Computed values

Crystal & Theory & Shortest bond from adsorbate Al to surface Ir [Å] & Shortest bond from adsorbate Al to surface Al [Å] & Shortest bond from adsorbate N to surface Al [Å] & Al-N bond length within the adsorbate [Å] & C-N bond length within the adsorbate [Å] & Al-Cl bond length within the adsorbate [Å] \\
\hline
Al(N(CH3)2)Cl adsorbate on the IrAl(110) slab with a terminating layer of Al and Ir & rev-vdW-DF2 & 2.54 & 2.69 & 2.03 & 1.93 & 1.48 & 2.13 \\